DFT results

- CuFePb [P4/nmm]: DFT (PBEsol) (remark: doubtful) magnetocrystalline anisotropy (positive for an easy axis) -0.046 meV/atom, magnetocrystalline anisotropy per volume (positive for an easy axis) -0.460 MJ/m³
- trigonal Rh₅Co [P3̄m1, trigonal]: DFT (PBEsol) (remark: doubtful) magnetocrystalline anisotropy (positive for an easy axis) 0.015 meV/atom
- tetragonal CoPtPdNi₅ [P4/mmm, tetragonal]: DFT (PBEsol) (remark: doubtful) magnetocrystalline anisotropy (positive for an easy axis) -0.040 meV/atom, magnetocrystalline anisotropy per volume (positive for an easy axis) -0.555 MJ/m³
- tetragonal CoPd [P4/nmm, tetragonal]: DFT-LDA (remark: doubtful) magnetocrystalline anisotropy (positive for an easy axis) -0.070 meV/atom, magnetocrystalline anisotropy per volume (positive for an easy axis) -0.915 MJ/m³
- rhombohedral MnPtS₂ [R3̄m, rhombohedral]: DFT (PBEsol) (remark: doubtful) magnetocrystalline anisotropy (positive for an easy axis) 0.040 meV/atom, magnetocrystalline anisotropy per volume (positive for an easy axis) 0.430 MJ/m³
- tetragonal BaMnAs [P4/nmm, tetragonal], in the BaMnP lattice: DFT (PBEsol) (remark: doubtful) magnetocrystalline anisotropy (positive for an easy axis) 0.130 meV/atom
- W2FeB2 [P4/mbm]: DFT-LDA (remark: doubtful) magnetocrystalline anisotropy (positive for an easy axis) 0.117 meV/atom, magnetocrystalline anisotropy per volume (positive for an easy axis) 1.828 MJ/m³
- tetragonal TiMn₂Fe₅ [I4/mmm, tetragonal], P = 2.5 GPa: DFT-LDA (remark: doubtful) magnetocrystalline anisotropy (positive for an easy axis) 0.023 meV/atom, magnetocrystalline anisotropy per volume (positive for an easy axis) 0.353 MJ/m³, orbital moment of the most magnetic element 0.028 μB
- Co2Cu7 [P-31m], on the lattice of Co2Pt7: DFT (PBEsol) (remark: doubtful) magnetocrystalline anisotropy (positive for an easy axis) -0.033 meV/atom, magnetocrystalline anisotropy per volume (positive for an easy axis) -0.367 MJ/m³
- orthorhombic Y₂Ir₂Co [Immm, orthorhombic]: DFT (PBEsol) (remark: doubtful) magnetocrystalline anisotropy (positive for an easy axis) 0.449 meV/atom, magnetocrystalline anisotropy per volume (positive for an easy axis) 3.845 MJ/m³
- hexagonal BaCo₂Si [P6₃/mmc, hexagonal], under biaxial strain of -1.2% in the (0001) plane: DFT-LDA (remark: doubtful) magnetocrystalline anisotropy (positive for an easy axis) -0.024 meV/atom, magnetocrystalline anisotropy per volume (positive for an easy axis) -0.213 MJ/m³, orbital moment of the most magnetic element 0.023 μB, energy relative to the unstrained cell 4.319 meV/atom, mean in-plane stress, positive in tension -3.155 GPa
- tetragonal MnPtAu₂ [P4/mmm, tetragonal]: DFT-LDA (remark: not the ground state; doubtful) magnetocrystalline anisotropy (positive for an easy axis) 0.088 meV/atom
- TiMnIrPt [Pmmm], on the lattice of TiMnCoPt: DFT (PBEsol) (remark: doubtful) magnetocrystalline anisotropy (positive for an easy axis) -0.055 meV/atom, magnetocrystalline anisotropy per volume (positive for an easy axis) -0.677 MJ/m³
- tetragonal Ir₃Co₄Rh [P4mm, tetragonal]: DFT (PBEsol) (remark: doubtful: differences from other cells or methods may come from unequal k-meshes, smearings or other settings) magnetocrystalline anisotropy (positive for an easy axis) -0.264 meV/atom, magnetocrystalline anisotropy per volume (positive for an easy axis) -3.471 MJ/m³
- Cu2RhCo4Ni [P4/mmm], on the lattice of Ir2RhCo4Ni: DFT (PBEsol) (remark: doubtful) magnetocrystalline anisotropy (positive for an easy axis) -0.031 meV/atom, magnetocrystalline anisotropy per volume (positive for an easy axis) -0.421 MJ/m³
- tetragonal MnCo₂PtNi₄ [P4/mmm, tetragonal]: DFT (PBEsol) (remark: doubtful) magnetocrystalline anisotropy (positive for an easy axis) -0.378 meV/atom, magnetocrystalline anisotropy per volume (positive for an easy axis) -5.402 MJ/m³